Simulation summary

Sm$_{3}$Y$_{2}$Pt$_{2}$Pb (I$\bar{4}$2m), species: H2 O2; DFT-r2SCAN; energy release (−ΔE) on reactive uptake of H$_{2}$: 2.09 eV per molecule; relative mass taken up as H$_{2}$ in the first step: 0.22 %; energy release (−ΔE) on reactive uptake of O$_{2}$: 12.49 eV per molecule; relative mass taken up as O$_{2}$ in the first step: 2.6 %